Simulation summary

Task: estimate the rev-vdW-DF2 result for Ti2ZrHfGe2Si6 [C2, monoclinic] (remark: doubtful: it includes the strain energy of another functional's geometry).
Answer: HfTiGeSi3–ZrTiGeSi3 mixing energy (C2 endmembers as reference) 0.038 meV/atom